DFT results

indium gallium zinc oxide in R3m, Al_In, ordered model, neutral, 1e20 defects/cm³, averaged over directions by PBEsol (partly with r2SCAN force constants) + T-matrix and Boltzmann transport (remark: the same calculation in r2SCAN missed its lab check; the real, disordered material conducts heat much less well; probably a little high, from the phonon mesh) => lattice thermal conductivity suppression (1 − κ_L/κ_L,0) at 300 K 7.5 %, increase in inverse thermal conductivity at 300 K 3.5 m K/kW
monoclinic zirconia in P2_1/c, Si_Zr, charge +1, spin 1/2, about C1 symmetry, nucleus: Si with 4 O at 1.62 to 1.70 Å, part of the defect, 3.35 Å from the atom with the most spin by HSE06 (remark: the isotropic part lacks core polarization) => ²⁹Si isotropic hf coupling (A_xx + A_yy + A_zz)/3 0.91 MHz, ²⁹Si anisotropic hyperfine parameter b (with A∥ = a + 2b) -0.40 MHz
a-InGaZnO (In:Ga:Zn = 2:1:3), O atom (bonded to 4 Zn; 3.08 Å from the defect) at an O vacancy (charge +2; the missing O was bonded to 2 In, 1 Ga and 1 Zn; nearest metals In at 2.4 Å, In at 2.5 Å, Zn at 2.6 Å, Ga at 2.8 Å and Zn at 2.9 Å) by r²SCAN (remark: not checked against measurements; a learned potential made the glass; without the cell's charged background, about 0.2 eV higher per unit of positive charge; with the core hole its sign may differ) => initial-state O 1s core-level binding energy shift relative to the O average in the defect-free film 0.67 eV, defect-induced initial-state shift in the O 1s binding energy of the same atom 0.39 eV
ordered Ge0.25Si0.75 in P-4m2, Au_Ge, an ordered alloy by DD-RSH-CAM (remark: this method missed its lab check on levels) => emission FWHM at 300 K for hole capture in charge state -1 0.20 eV
a-In-Ga-O (cation ratio In:Ga = 1:1), H atom (neighbours Ga at 1.56 Å (which has 3 O), Ga at 2.08 Å (4 O); nearest O at 2.39 and 2.51 Å) at an O vacancy holding one H (charge +1; as H on metal; the missing O was bonded to 2 In and 2 Ga; nearest metals In at 2.2 Å, Ga at 2.4 Å, Ga at 2.4 Å, In at 2.8 Å and Ga at 3.4 Å) by LAK on r2SCAN geometries (remark: such values missed their lab check, which had only other elements; a learned potential made the glass) => ²H quadrupole coupling constant C_Q 0.080 MHz, EFG asymmetry parameter η 0.20
the reaction Al(CH3CH(CH2)CH3)2(acac)* → Al(CH3CH(CH2)CH3)2* + acac* on Al/Rh-terminated RhAl(110), acac: acetylacetonate by harmonic transition-state theory on rev-vdW-DF2 (remark: this method missed its lab check on barriers; the barrier may be too low, as DFT didn't follow the whole path; DFT didn't follow the whole path) => base-10 logarithm of the forward reaction rate constant in s⁻¹ at 200 °C 4.1, base-10 logarithm of the forward reaction rate constant in s⁻¹ at 300 °C 6.3, base-10 logarithm of the forward reaction rate constant in s⁻¹ at 400 °C 7.8, log10 of the backward rate constant in site⁻¹ s⁻¹ at 300 °C and unit coverages 7.6, reactive sticking coefficient at 300 °C (log10) -0.1
Cl on O's site in a stack of amorphous SiO2 between Ru(0001) electrodes with 1.1 more O per nm², 2.1 Å from the electrode's outer plane at interface 1, at a site bonded to 1 Ru + 1 Si, 10.5×10¹³ per cm² by LAK (remark: one site in one model; the defect moves or rebonds away from this site) => Bader charge transfer from defect to electrode, in electrons gained by the electrode 0.07, Bader charge on Cl -0.53 e
C interstitial at an asymmetric CSL boundary in bcc Mo, Σ = 17, θ = 61.9°, boundary planes (1 -5 5)/(-7 -1 1), site ranked 48 of 64 from the most stable by a learned potential, 0.71 solute atoms per nm² by RPBE (remark: not checked against measurements) => solute energy relative to that at its most favourable site in bulk Mo (negative values indicate a segregation tendency) -0.44 eV
redox pair [NiF2(H2O)4]⁺/[NiF2(H2O)4]⁰ (aqueous, n = 1) by r2SCAN-D4/SMD//B3LYP-D4 with 12 explicit outer waters (remark: the method's mean absolute error on like measurements is 0.30 V) => standard reduction potential vs. SHE 1.88 V
a-InGaO_x (In:Ga = 1:2) by TASK (remark: a learned potential made the glass; not checked against measurements) => mean effective mass of electrons 0.305 m_0
gas-phase reaction HN(CH3)2 + Si(OH)(OSiH3)3 → H2O + Si(OSiH3)3(N(CH3)2), second reactant: a molecular model of a lone silanol; surface modeled: silica by PW6B95-D3(BJ)//ωB97X-D3(BJ) (remark: not checked against measurements) => enthalpy change at 298 K from the separated reactants to the singlet activated complex of step 2 of 2 77.0 kJ mol⁻¹
anatase-based superlattice with TiO2 and GeO2 layers parallel to the (100) plane, 1 and 1 cation planes in turn, stress-free, space group P21/m, the ideal anatase cell's axes by LDA (remark: the same calculation in r2SCAN+rVV10 missed its lab check) => soft-mode frequency (E ∥ a) 299 cm⁻¹, soft-mode frequency ω_s in the b direction 310 cm⁻¹, soft-mode frequency along the c axis 466 cm⁻¹, fractional soft-mode contribution to ε_ion along a 0.24, proportion of the ionic dielectric response along b arising from the soft phonon 0.48, proportion of the ionic dielectric response along c arising from the soft phonon 0.97
amorphous In-Ga-Zn oxide (In:Ga:Zn = 4:2:3), In atom (bonded to 6 O; 3.92 Å from the defect) at an O vacancy holding one H (charge +1; as H on metal; the missing O was bonded to 1 In, 1 Ga and 1 Zn; nearest metals Ga at 1.8 Å, In at 2.1 Å, Zn at 2.4 Å, In at 3.2 Å and Zn at 3.3 Å) by LAK on r2SCAN geometries (remark: such values missed their lab check, which had only other elements; a learned potential made the glass) => C_Q(¹¹⁵In) 186 MHz
MoOCl4(a) → MoOCl3(a) + Cl(a) on the Si-terminated (110) face of Mo3Si by r2SCAN+rVV10//rev-vdW-DF2 (remark: the same calculation in rev-vdW-DF2 missed its lab check) => activation barrier relative to the adsorbed reactant 0.06 eV, transition-state level on the energy profile, with the gas-phase reactant as zero -3.62 eV
rupture of the Si–O bond of Si(NH2)2(OH)-OSiH3 (a model cluster for silicon oxynitride) by a water molecule with the aid of H3PO4 in aqueous solution, 3 further explicit waters, etchant at 1 mol/L, associative path by ωB97M-V/SMD//B3LYP-D4 (remark: this method missed its lab check; in ωB97M-V/SMD it lies below a neighboring minimum, so is no barrier from that side) => ΔG(isolated reactants → H-transfer TS4) at 25 °C -50.4 kJ mol⁻¹, Gibbs energy of the seventh transition state relative to the separated reactants (H transfer, 25 °C) -31.7 kJ/mol, Gibbs energy of the eighth transition state relative to the separated reactants (H transfer, 25 °C) -25.0 kJ/mol
the gas-phase reaction AlBr3 → AlBr2 + Br by ωB97M(2)//PBE0-D3(BJ) (remark: not checked against measurements) => Δ_rH(298 K) 407.5 kJ mol⁻¹
reaction Ir(EtCp)(chd)* → Ir(EtCp)* + chd* on Ir(111) precovered with 1.2 (EtCp) per nm², 1.61 nm² cell, chd: 1,3-cyclohexadiene by rev-vdW-DF2 => d_TS(Ir-C), breaking bond 3.07 Å, magnitude of the TS imaginary frequency with the slab atoms held fixed 23 cm⁻¹, Q_ads^TS (Bader, net) -0.31 e, ΔZPE‡ (forward) -0.02 eV
interstitial Cl in amorphous In-Ga-Zn oxide (In:Ga:Zn = 4:1:1), at a site where it rests at charge -1 as a chloride ion, with Cl bonded to Ga at 2.57 Å, Zn at 2.72 Å, Zn at 2.82 Å, In at 2.82 Å, Fermi level at the conduction band minimum, against ½Cl2 by HSE06 (remark: a learned potential made the glass; not checked against measurements; one site in one model) => E_f (q = -1) -0.58 eV
F⁻-mediated Ge–Ge scission of Ge(GeH3)(SiH3)(OH)-GeH3 (a cluster representing SiGe) in aqueous medium, 3 further explicit waters, etchant at 1 mol/L, direct path with no adduct by ωB97M-V/C-PCM//B3LYP-D4 (remark: this method missed its lab check) => ΔG_RC relative to isolated reactants (T = 25 °C) 29.1 kJ mol⁻¹, relative Gibbs energy ΔG of the intermediate (bond cleaved, incoming group bound to the central atom, 25 °C, separated reactants as zero) 100.3 kJ mol⁻¹, G_rel of the 2nd TS (H transfer, 25 °C, reference: reactants at infinite separation) 123.5 kJ mol⁻¹, free energy of the product complex with respect to the isolated reactants at 25 °C 35.3 kJ mol⁻¹
gas-phase reaction WOF2 → WF2 + O by RPBE//PBE0-D3(BJ) (remark: not checked against measurements; spin-orbit coupling is treated only roughly; a ground state's spin is unsure) => Δ_rH(298 K) 758.7 kJ mol⁻¹
hexagonal rhenium diboride in P6_3/mmc by r²SCAN (remark: not checked against measurements) => percentage Re s character of the projected density of states at the Fermi level 1 %, Re p-state weight in the summed PDOS at E_F 1 %, Re d-state weight in the summed PDOS at E_F 79 %, percentage B s character of the projected density of states at the Fermi level 1 %, B p-state weight in the summed PDOS at E_F 20 %
HBr adsorbed on clean Ge(100)-(2×2), primitive cell, buckled dimers, coverage 0.78 per nm², reacted: split into Br (on Ge) and H (on Ge), 1 Br-H bond opened by r2SCAN+rVV10 => E_c^nl contribution to E_ads -0.13 eV
α-AlF3(01-12) with one added AlF3 unit, ligand transfer F* + SiCl4 → Cl* + SiFCl3, which hands Cl to the added Al atom (originally bonded to 5 F; already with 1 Cl in place of as many F), 1.92 nm² cell by RPBE//r2SCAN+rVV10 (remark: r2SCAN+rVV10 missed its lab check on barriers; a lower path may exist; the barrier may be largely the molecule's release from another site) => forward activation barrier starting from the adsorbed reactant 1.37 eV, energy of the TS referenced to the separated reactants 1.73 eV, energy barrier of the back reaction from the adsorbed products 1.48 eV, overall barrier height with desorption, max(E_j − E_i) for state j after state i 1.73 eV
wurtzite GaN with Mg on 16.7% of the cation sites and Si on 16.7% of the cation sites, (0001) film at 0% biaxial strain, one quasi-random Ga32Mg8Si8N48 cell, single domain by r2SCAN+rVV10 (remark: not checked against measurements) => piezoelectric stress coefficient e33 0.92 C/m², piezoelectric stress coefficient e31 -0.45 C/m², piezoelectric stress coefficient e15 -0.31 C/m², thin-film piezoelectric stress constant e31,f (clamped) -0.70 C/m²
gallium nitride, (V_N–Sc_Ga) defect complex, net spin 0 μB at charge +3 and 1 μB at charge +2, in a metastable form at charge +2 by HISS + one-dimensional multiphonon theory with HSE06 coupling (remark: the pair isn't bound at some charges; one vibration describes it poorly; other routes probably dominate; the repulsion is overstated; such values missed their lab check badly, and real capture can be far faster) => direct non-radiative multiphonon capture cross-section for holes at 300 K, defect initially in charge state +2 1.7e-21 cm²
the gas-phase reaction TaF5(NH2Me) → TaF5 + MeNH2 by ωB97M(2)//PBE0-D3(BJ) (remark: not checked against measurements) => bond dissociation enthalpy (BDE) at 298 K 146.9 kJ mol⁻¹
low quartz (silica), (H_i–Ga_Si) defect complex, net spin 1 μB at charge -1 and 0 μB at charge -2, in a metastable form at charge -1 by r²SCAN (remark: one charge is never the lowest (negative U); the pair isn't bound at some charges; one vibration describes it poorly; such values missed their lab check) => electron–phonon coupling strength (Huang–Rhys factor) in charge state -1, from the geometry of charge state -2 61, effective phonon energy ħΩ in charge state -1, along the -1/-2 configuration coordinate 33 meV, electron–phonon coupling strength (Huang–Rhys factor) in charge state -2, from the geometry of charge state -1 39, effective phonon energy ħΩ in charge state -2, along the -1/-2 configuration coordinate 59 meV, emission FWHM at 0 K for hole capture in charge state -2 0.67 eV
CH2C(CH)N(ads) on the mixed Ni–Si termination of NiSi(010) (unit cell edges b < a < c) by rev-vdW-DF2 => net Bader charge of the adsorbate -2.23 e, work-function difference between the surface with and without the adsorbate, one adsorbate per 1.16 nm² -0.41 eV, wavenumber of the stiffest harmonic adsorbate mode 3139 cm⁻¹
bare TiN(100) slab, reaction W(CO)6 → W(CO)5* + CO* at a full inhibitor layer of butanethiol (bound by BuSH → C4H9S* + ½ H2; 5.6 per nm²), 1.78 nm² cell, gas at 10 Pa by transition-state theory on r2SCAN+rVV10 (remark: not checked against measurements; from a constrained structure, not a true saddle; its electronic state is in doubt; the inhibitors move aside, over an unknown barrier; the reference layer relaxed to a lower form; with estimated vibrations) => log10 of the first-order pre-exponential factor for reaction of the adsorbed species in s⁻¹ at 250 °C 10.8, common logarithm of the forward reaction rate coefficient (per second, from the adsorbed state) at 250 °C -40.6
a single P adatom on graphene by r2SCAN+rVV10 (remark: functionals disagree on its spin) => d_TS(ad–C), shortest, lowest-barrier hop 3.47 Å, z_TS − z_top(clean) for the lowest-barrier hop 3.45 Å, q_Bader(TS), lowest-barrier hop 0.01 e, absolute Hirshfeld spin moment of the adatom at the saddle point of the easiest hop 2.90 μB
magnesium oxide, (H_i–N_O) defect complex, in its lowest form at each charge by r²SCAN (remark: not checked against measurements) => V_rel (q = +1, E_F = VBM) 6.4 Å³, relaxation volume ΔV_rel of the +1 charge state, Fermi energy at the conduction band edge 16.2 Å³
Ge dangling bond back-bonded to three Ge atoms near the HfO2/Ge(001) interface, 0.7 Å into the Ge from interface 2, the lower (001) face of Ge against HfO2, total charge +1, reaction: Ge-H + H on an anion → bare Ge + H2 by r²SCAN (remark: one path at one site in one model; the H2 is bound to the site; a doubtful saddle; no saddle lies above both ends; not checked against measurements) => E_TS − E_IS 2.24 eV